First-principles data

DFT-r2SCAN predicts that an O atom (bonded to 1 In, 1 Ga and 2 Zn; to 1 In, 1 Ga and 1 Zn without the defect; 3.05 Å from the defect) at an O vacancy (charge +2; the missing O was bonded to 2 In and 1 Ga; nearest metals Ga at 2.0 Å, In at 2.4 Å, Zn at 2.8 Å, Ga at 2.8 Å and In at 2.8 Å) in low-density amorphous InGaZnO$_4$ (4.75 g/cm³) (remark: not checked against measurements; a learned potential made the glass; includes a lasting rearrangement of the glass; without the cell's charged background, about 0.2 eV higher per unit of positive charge; with the core hole its sign may differ) has an initial-state O 1s binding-energy shift (relative to its element's mean in the defect-free film) of 0.80 eV and an initial-state O 1s binding-energy shift (relative to the same atom without the defect) of 0.58 eV.